{"formula": "(110) CrMn₂Si surface", "sg": "P4/mmm", "case": "3.9 Å thick", "xc": "r²SCAN", "remark": "doubtful", "surface energy γ [J/m2]": 1.17}
{"formula": "(100) MoFePtNi surface", "sg": "I4̄m2", "case": "3.6 Å thick", "xc": "PBEsol", "surface energy γ [J/m2]": 2.74}
{"formula": "rock-salt ZnO", "sg": "Fm-3m", "case": "(110) surface, 6.0 Å film", "xc": "r²SCAN", "surface energy γ [J/m2]": 1.69}
{"formula": "(100) ThRh₂B₂C surface", "sg": "I4/mmm", "case": "5.8 Å thick", "xc": "HSE06", "remark": "doubtful: it includes the strain energy of another functional's geometry", "surface energy γ [J/m2]": 2.40}